[r2SCAN] Mn at the Σ9 (221)[1-10] symmetric tilt grain boundary in bcc Mo, one solute atom per 0.89 nm² (remark: this method missed its lab check): segregation energy from a substitutional site in bulk Mo (negative if bound) (most stable site) = -0.90 eV